a-SiO$_{2}$ with 4.1 OH/nm², reaction O-H* + SiH2(NHtBu)2 → O-SiH2(NHtBu)* + tBuNH2 (first ligand exchange), 1.45 nm² cell | HSE06-D3(BJ)//r²SCAN+rVV10 (remark: not checked against measurements; one patch of a glass that a learned potential made) | adsorption energy prior to reaction, negative for binding -1.38 eV | reaction energy after desorption of the gaseous product, relative to the separated reactants -0.94 eV | energy of the separated products relative to the separated reactants, at the best site found -1.42 eV | energy of the adsorbed products relative to the separated reactants, before desorption -1.53 eV | desorption energy of the gaseous product 0.59 eV
Si(100)-2×1 with the dangling bond of every dimer atom saturated by one F, etch step (*Si)2SiF2 + HCl(g) → (*Si)SiClF2 + *SiH (HCl breaking the Si-Si back bond; once the site has reacted with 1 F2), 1.18 nm² cell | HSE06-D3(BJ)//r²SCAN+rVV10 with a ωB97M-V cluster correction (remark: not checked against measurements) | pre-reaction adsorption energy (negative = favorable) -0.19 eV | product energy minus the sum of the isolated reactant energies -0.83 eV